Calculated properties

Q: What does optB88-vdW give for the (001) face of monoclinic Hf2Ti2N3 in C2/m, No. 12 (15.2 Å film)?
A: The work function is 3.10 eV.

Task: estimate the HSE result for Pb substituting for Bi (Pb_Bi) (site 2 of 2) in a sheet of SnGeBi4Te8 (1 in 8).
Answer: work function 5.36 eV